Simulation summary

With HSE06 hybrid DFT, we obtain for MgSnTe₂ [R3̄m, No. 166] a ΔHf of -0.60 eV atom⁻¹. With PET-MAD-S 1.6 (machine-learned potential), we obtain for In₂Ga₃AlAs₆ [P3m1, No. 156] a ΔHf of -0.42 eV atom⁻¹. Calculations on Mn₅Al [P4/mmm, No. 123] with DFT (PBEsol) yield a ΔHf of -0.09 eV atom⁻¹. With r2SCAN-L, we obtain for Hf₃NbN₄ [P6̄m2, No. 187] a ΔHf of -1.68 eV atom⁻¹. Calculations on YTeCl [P4/nmm] with MS2 yield a ΔHf of -1.90 eV atom⁻¹. Calculations on ordered BaI₁.₅Br₀.₅ [P4̄m2, No. 115] with rVV10 yield a ΔHf of -2.24 eV atom⁻¹. Calculations on WC₂ [R3̄m, No. 166] with optB88-vdW (remark: doubtful: it includes the strain energy of another functional's geometry) yield a ΔHf of 1.15 eV atom⁻¹. With DFT (PBEsol), we obtain for Ba₄SbICl₄ [Cm, No. 8] a ΔHf of -2.15 eV atom⁻¹. With r2SCAN meta-GGA, we obtain for Mg₂Cd₄SeTe₅ [P3m1, No. 156] a ΔHf of -0.76 eV atom⁻¹. With HSE06 hybrid DFT, we obtain for LaTi2Zn4 [I4/mmm] (remark: doubtful: it includes the strain energy of another functional's geometry) a ΔHf of -0.25 eV atom⁻¹. Calculations on CaZrO₃ [R3c, No. 161] with LAK (remark: doubtful: it includes the strain energy of another functional's geometry) yield a ΔHf of -3.65 eV atom⁻¹. When CaZrO3 (Pnma) is measured, the formation enthalpy is -1765.2 kJ/mol (298 K). With HSE06 hybrid DFT, we obtain for MgTa₂C [R3m, No. 160] (remark: doubtful: it includes the strain energy of another functional's geometry) a ΔHf of -0.40 eV atom⁻¹. With MACE-MPA-0 (machine-learned potential), we obtain for Pt2CuSi [P4/mmm] a ΔHf of -0.36 eV atom⁻¹. Calculations on Hg₄SSe₂Te [C2/m, No. 12] with r2SCAN meta-GGA yield a ΔHf of -0.09 eV atom⁻¹. Calculations on β-Lu₂Si₂O₇ with HSE06 hybrid DFT (remark: doubtful: it includes the strain energy of another functional's geometry) yield a ΔHf of -3.40 eV atom⁻¹. Calculations on ordered Hf₀.₂₅Zr₀.₇₅N [Pmmm, No. 47] with rSCAN (remark: doubtful: it includes the strain energy of another functional's geometry) yield a ΔHf of -2.01 eV atom⁻¹. Calculations on V₂Fe [Cmcm, No. 63] with MACE-MPA-0 (machine-learned potential) yield a ΔHf of -0.13 eV atom⁻¹. With revTPSS, we obtain for TiMoS₃Te [P3m1, No. 156] (remark: doubtful: it includes the strain energy of another functional's geometry) a ΔHf of -0.88 eV atom⁻¹. Calculations on GaAl₂P₂As [I4̄m2, No. 119] with r2SCAN meta-GGA yield a ΔHf of -0.62 eV atom⁻¹. Calculations on HfTi₂Pt₄As₄ [I4̄2m, No. 121] with BEEF-vdW (remark: doubtful: it includes the strain energy of another functional's geometry) yield a ΔHf of -0.65 eV atom⁻¹. With PET-OMat-S (machine-learned potential), we obtain for AlBAs₂ [Pmn2₁, No. 31] a ΔHf of -0.06 eV atom⁻¹. With r2SCAN meta-GGA, we obtain for NaHS [P2₁/m, No. 11] a ΔHf of -0.82 eV atom⁻¹. Experiment gives NaHS (R-3m) a formation enthalpy of -238.9 kJ/mol (298.15 K). With HSE06 hybrid DFT, we obtain for ZrTiCu [Imma, No. 74] (remark: doubtful: it includes the strain energy of another functional's geometry) a ΔHf of 0.07 eV atom⁻¹. Calculations on Sc₃YO₆ [R3̄, No. 148] with DFT-LDA (remark: doubtful: it includes the strain energy of another functional's geometry) yield a ΔHf of -3.84 eV atom⁻¹.